First-principles data

Crystal & Symmetry & System & Theory & Remark & Result \\
\hline
rhombohedral AuCoO$_2$ & #166 & V$_\text{O}$ (q = 0) center, 28-site supercell, all Δμ = 0 relative to the elemental phases & PBEsol & - & E$_{form}$ 2.7 eV \\
hexagonal Ni$_5$Cu(11$\bar{2}$0) surface & #187 & 3.7-Å-thick slab & r2SCAN & - & D(E) averaged from about 0.2 eV below to about 0.2 eV above E$_F$ 0.926 states/eV per atom; spin polarisation of the electronic states near the Fermi level -63.40 %; max. atomic spin moment m$_s$ 0.911 μ_B \\
orthorhombic MgRhIn$_2$(001) surface & #63 & 12.6-Å-thick slab & LDA & - & work function φ 4.0 eV \\
Hg3ZnSe2Te2 & R3m & (11-20) surface, 6.6 Å film & HISS & - & E$_{vac}$ − E$_{CBM}$ 4.0 eV \\
cubic Ti$_2$MoCo & #225 & - & r2SCAN & - & lattice parameter a 6.094 Å \\
ScTiCo2 & Fm-3m & (110) surface, 4.3 Å film & r2SCAN & doubtful & D(E) averaged from about 0.2 eV below to about 0.2 eV above E$_F$ 0.871 states/eV per atom; spin polarisation of the electronic states near the Fermi level -35.61 %; max. atomic spin moment m$_s$ 0.962 μ_B \\
orthorhombic Nb$_8$InHgAl$_2$C$_4$ & #44 & - & SOGGA & doubtful: it includes the strain energy of another functional's geometry & E$_{form}$ -0.5 eV atom⁻¹ \\
orthorhombic TlCuZrSe$_3$(110) surface & #63 & 11.0-Å-thick slab & HLE16 & - & E$_{vac}$ − E$_{CBM}$ 5.1 eV \\
monoclinic Pd$_7$Au$_5$ & #12 & - & PBEsol & - & θ$_D$^el 229.4 K \\
trigonal Rh$_2$Pt$_7$(10$\bar{1}$0) surface & #162 & 12.4-Å-thick slab & r2SCAN & - & calculated energy band gap 0.0 eV \\
Sr4SbBr5 & C2/m & - & PBEsol & without LO-TO splitting & top zone-centre optical mode 153 cm-1 \\
orthorhombic LaYO3 & Pnma & - & WC & doubtful: it includes the strain energy of another functional's geometry & E$_{form}$ -3.6 eV atom⁻¹ \\